Calculated properties

Formula  Case  Method  Remark  Ga 2p3/2 relative binding energy (substrate line set to zero) [eV]
clean β-Ga$_{2}$O$_{3}$(010) surface  surface Ga atom (bonded to 3 O, and to O of the adsorbate; 0.1 Å below the adsorbate-free surface's top heavy atom) beside the adsorbed product of the step H2O → OH* + H* (H2O dissociates at a bond to H), adsorbed at an areal density of 0.73/nm²  HSE06 ΔSCF on r2SCAN+rVV10 geometries  its lab check passed, but had no case like this; the surface is metastable, as it has a lower form; the product may have lower forms  0.77